r2SCAN gives SnAlLi (P63mc) a theoretical density of 3.95 g/cm³, a cohesive energy E_c of 3.03 eV atom⁻¹ and an electronic DOS g(E_F) of 0.022 per eV per atom.

r2SCAN+rVV10 predicts that CdLi4Sb2 (Pmn21) has an E_form of -0.62 eV atom⁻¹.

r2SCAN predicts that Bi2SeS2 (P3m1) has a theoretical density of 6.53 g/cm³, an energy above the lowest-energy combination of other phases of 15 meV atom⁻¹ and a cohesive energy E_c of 3.02 eV atom⁻¹.

r2SCAN+rVV10, from the optical spectrum gives Y2ThSbO4 (P4/mmm) an ω_p,intra of 3.93 eV.

r2SCAN gives Zr4ONCl4 (P-3m1) a net transport spin polarization along the majority-spin direction of 0.0 %, a lowest Drude plasma frequency in any crystal direction of 0.10 eV, a maximum plasma frequency over all directions of 4.41 eV, a ρλ of 21.0 10⁻¹⁶ Ω m², a ρ × λ (best axis) of 14.0 10⁻¹⁶ Ω m² and an rms Fermi velocity of 4.93 10⁵ m/s.

r2SCAN gives CuTiSb (P63/mmc) a net spin moment of 0.34 μB/atom.

a symmetry test for piezoelectricity gives Rb2SiO3 (rubidium metasilicate) (Cmcm) a (e31,f²/ε)_max of 0.0 GPa, a hydrostatic charge constant (d_h) of 0.0 pC/N, a maximum shear-mode piezoelectric charge coefficient of 0.0 pC/N and a largest squared coupling factor of the thickness-shear mode of 0.0 %.

r2SCAN+rVV10 predicts that SbAsTe2I2 (P3m1) has a low-frequency dielectric constant of 44.5.

r2SCAN+D4 gives AgBr2 (C2/m) a net spin moment of 0.00 μB/atom.

r2SCAN predicts that monoclinic cobalt diantimonide has an atomic volume of 20.1 A^3/atom.

HSE06 gives InOCl (indium oxychloride) (Pmmn) a theoretical E_g^dir of 4.08 eV.

HSE06 gives ZrBeF6 (Fm-3m) a theoretical E_g^dir of 8.74 eV.

r2SCAN gives InPd2Li (I4/mmm) an energy above the lowest-energy combination of other phases of -60 meV atom⁻¹ and an electronic DOS g(E_F) of 0.23 per eV per atom.

PBEsol gives Y2CH2 (P-3m1) a constant-volume pressure rise per kelvin at room temperature from DFT-PBEsol of 2.29 MPa/K and an absolute value of the mean linear thermal expansion coefficient at room temperature (PBEsol) of 7.9 ×10⁻⁶ K⁻¹.

r2SCAN gives Ta3AgS6 (P-62m) a lowest plasma energy E_p over electric-field directions of 1.22 eV, a solar absorptance α_s (flat surface) of 71 %, a plasmonic FOM (−Re ε/Im ε) at 633 nm of 0.00, a power reflection coefficient at 633 nm of 24 % and a visible light transmittance of a film 10 nm thick of 66 %.

r2SCAN+rVV10 gives Zr5Ba5Ge2S19 (C2/m) a net spin moment of 0.00 μB/atom.

HSE06 gives MoSi2O7 (C2) a theoretical E_gap of 5.39 eV.

r2SCAN predicts that Mo2OsB2 (Pnnm) has a net spin moment of 0.00 μB/atom.

r2SCAN, of the electrons alone, at long wavelengths gives Na2TeI2Cl4 (C2/m) a Δn of 0.510 and an optical refractive index of 2.130.

r2SCAN gives Y3Pa2Ir2 (C2) an atomic volume of 26.0 A^3/atom.

r2SCAN+rVV10 predicts that CrTeI (I41md) has a maximum on-site magnetic moment of 3.21 μB and a J_s of 0.40 T.

r2SCAN+rVV10 predicts that Zn3Sr3Sb4 (I-43d) has a theoretical density of 5.98 g/cm³, an energy above the lowest-energy combination of other phases of 50 meV atom⁻¹ and a cohesive energy E_c of 2.96 eV atom⁻¹.

r2SCAN+rVV10 predicts that CdIn3Sb4 (P-43m) has a net spin moment of 0.00 μB/atom.

r2SCAN+rVV10, for the best-conducting or the mean polarisation predicts that TiHf3C2Cl4 (P3m1) has a lowest plasmon energy (best-conducting or mean polarization) of 22.38 eV.